{"formula": "Ba15V32Sb2O83(SeO3)15", "sg": "Pm", "xc": "r²SCAN", "calculated energy gap [eV]": 0.80}
{"formula": "PbO", "sg": "Ibam", "case": "ion: O, by: vacancy, directions: 1", "xc": "a learned potential (on structures that it relaxed and DFT didn't)", "diffusion barrier of oxygen vacancies along the easiest route, computed with a machine-learning force field (MLFF) [eV]": 0.13}